Calculated properties

Task: estimate the PBEsol on r2SCAN geometries result for Na migration by the vacancy mechanism in Ti2CN [I41/amd] (an ordered alloy, on Ti's site, paired with a vacancy of Ti) (remark: the same calculation in r2SCAN missed its lab check; diffusion in real samples may be far faster).
Answer: equilibrium-vacancy diffusion activation energy with μ_Ti set to bulk Ti 10.41 eV

Q: What does PBEsol on r2SCAN geometries give for V migration by the vacancy mechanism in Ti2AlC [P63/mmc] (starting from V on Al's site and a vacancy of Al, whose lowest pair has V moved to Ti's site) (remark: the same calculation in r2SCAN missed its lab check; an upper bound; diffusion in real samples may be far faster)?
A: The equilibrium-vacancy diffusion activation energy with μ_Al set to bulk Al is 3.88 eV.

Task: estimate the RPBE on r2SCAN geometries result for vacancy-mediated migration of copper in ruthenium monosilicide [Pm-3m] (Ru-substitutional, in a pair with V_Ru, rich limits at Δμi = 0 or zero vacancy formation energy, whichever is reached first, without other compounds) (remark: the same calculation in r2SCAN missed its lab check; an upper bound; diffusion in real samples may be far faster).
Answer: Ru-rich activation energy for diffusion via equilibrium vacancies 4.29 eV and Si-rich activation energy for diffusion via equilibrium vacancies 3.82 eV

Q: What does DFT (r2SCAN) give for vacancy-mediated migration of gold in palladium silicide [P-62m] (Pd-substitutional, in a pair with V_Pd, rich limits at Δμi = 0 or zero vacancy formation energy, whichever is reached first, without other compounds) (remark: this method missed its lab check; diffusion in real samples may be far faster)?
A: The Pd-rich activation energy for diffusion via equilibrium vacancies is 2.57 eV and the Si-rich activation energy for diffusion via equilibrium vacancies is 1.53 eV.

Task: estimate the optB86b-vdW on r2SCAN geometries result for Hf migration by the vacancy mechanism in V2AlC [P63/mmc] (on Al's site, paired with a vacancy of Al) (remark: the same calculation in r2SCAN missed its lab check; diffusion in real samples may be far faster).
Answer: equilibrium-vacancy diffusion activation energy with μ_Al set to bulk Al 3.71 eV

Task: estimate the RPBE on r2SCAN geometries result for vacancy-mediated migration of bismuth in ditantalum nitride [P-31m] (Ta-substitutional, in a pair with V_Ta, rich limits at Δμi = 0 or zero vacancy formation energy, whichever is reached first, without other compounds) (remark: the same calculation in r2SCAN missed its lab check; diffusion in real samples may be far faster).
Answer: Ta-rich activation energy for diffusion via equilibrium vacancies 4.87 eV and N-rich activation energy for diffusion via equilibrium vacancies 3.70 eV

Task: estimate the RPBE on r2SCAN geometries result for Sn migration by the vacancy mechanism in WC [P-6m2] (on W's site, paired with a vacancy of W, rich limits set by the pure elements or spontaneous vacancies, ignoring other compounds) (remark: the same calculation in r2SCAN missed its lab check; diffusion in real samples may be far faster).
Answer: W-rich activation energy for diffusion via equilibrium vacancies 9.24 eV and C-rich activation energy for diffusion via equilibrium vacancies 8.83 eV

Task: estimate the RPBE on r2SCAN geometries result for vacancy-mediated migration of palladium in dinickel silicide [Pnma] (Ni-substitutional, in a pair with V_Ni, axes chosen so that c > a > b, rich limits at Δμi = 0 or zero vacancy formation energy, whichever is reached first, without other compounds) (remark: the same calculation in r2SCAN missed its lab check; diffusion in real samples may be far faster).
Answer: Ni-rich activation energy for diffusion via equilibrium vacancies 2.23 eV and Si-rich activation energy for diffusion via equilibrium vacancies 1.46 eV

Task: estimate the RPBE on r2SCAN geometries result for vacancy-mediated migration of silver in AlSc [Pm-3m] (Al-substitutional, in a pair with V_Al, rich limits at Δμi = 0 or zero vacancy formation energy, whichever is reached first, without other compounds) (remark: the same calculation in r2SCAN missed its lab check; the whole cell distorts, so it may depend on the cell's size; an upper bound; diffusion in real samples may be far faster).
Answer: Sc-rich activation energy for diffusion via equilibrium vacancies 2.78 eV and Al-rich activation energy for diffusion via equilibrium vacancies 3.64 eV

Q: What does RPBE on r2SCAN geometries give for Co migration by the vacancy mechanism in Ru2Al3 [I4/mmm] (on Ru's site, paired with a vacancy of Ru, rich limits set by the pure elements or spontaneous vacancies, ignoring other compounds) (remark: the same calculation in r2SCAN missed its lab check; an upper bound; diffusion in real samples may be far faster)?
A: The Ru-rich activation energy for diffusion via equilibrium vacancies is 5.19 eV and the Al-rich activation energy for diffusion via equilibrium vacancies is 3.51 eV.

Q: What does optB86b-vdW on r2SCAN geometries give for vacancy-mediated migration of titanium in Al3Ni2 [P-3m1] (Ni-substitutional, in a pair with V_Ni, rich limits at Δμi = 0 or zero vacancy formation energy, whichever is reached first, without other compounds) (remark: the same calculation in r2SCAN missed its lab check; an upper bound; diffusion in real samples may be far faster)?
A: The Ni-rich activation energy for diffusion via equilibrium vacancies is 2.99 eV and the Al-rich activation energy for diffusion via equilibrium vacancies is 1.44 eV.

Task: estimate the RPBE on r2SCAN geometries result for vacancy-mediated migration of silicon in hafnium diboride [P6/mmm] (Hf-substitutional, in a pair with V_Hf, rich limits at Δμi = 0 or zero vacancy formation energy, whichever is reached first, without other compounds) (remark: the same calculation in r2SCAN missed its lab check; may not be converged with the cell's size; diffusion in real samples may be far faster).
Answer: Hf-rich activation energy for diffusion via equilibrium vacancies 7.91 eV and B-rich activation energy for diffusion via equilibrium vacancies 4.98 eV